DFT results

Formula & Symmetry & System & Theory & Remark & O 1s binding energy shift with respect to the pristine bulk [eV] & O 1s BE shift due to initial-state effects, relative to the perfect lattice [eV] & Final-state contribution to the O 1s core-level shift relative to the perfect crystal [eV] \\
\hline
α-tin monoxide & P4/nmm, No. 129 & F_{O}-Hᵢ pair, charge +2, atom: O with 1 H at 0.99 Å, 3 Sn at 2.26 to 2.39 Å and 1 F at 2.51 Å, 1.0 Å from the defect & r2SCAN ΔSCF & such values missed their lab check & 1.80 & 1.22 & 0.58 \\